Simulation summary

r2SCAN on r2SCAN+rVV10 geometries run on Ir(111) surface with a 1/4 ML (2×2) oxygen overlayer in fcc hollow sites, Ti atom (in I3Ti; bonded to 3 I, and to O and 2 Ir of the surface) of reacted TiI4 (split into I3Ti (on Ir and O) and I (on Ir)), surface coverage 0.98 nm⁻² (remark: other products may be lower) finished: Bader atomic charge q(Ti) in the electronic ground state = 1.80 e, Bader charge of Ti with the core hole (hole charge included) = 1.46 e, Bader electrons gained by the adsorbate upon core-hole creation (overestimates the charge transfer) = 1.16
r2SCAN on r2SCAN+rVV10 geometries run on amorphous Al2O3 with 7.2 OH groups/nm², C atom (bonded to 3 H and C; one of 4 alike) of intact adsorbed Hf(OEt)4, surface coverage 0.45 nm⁻² (remark: one small patch, and a learned potential made the glass; the surface is metastable, as it has a lower form; a bond of the surface opens) finished: Bader atomic charge q(C) in the electronic ground state = -0.03 e, Bader charge of C with the core hole (hole charge included) = -1.12 e, Bader electrons gained by the adsorbate upon core-hole creation (overestimates the charge transfer) = 0.07, range of initial-state C 1s core-level shifts among like atoms (max − min) = 0.11 eV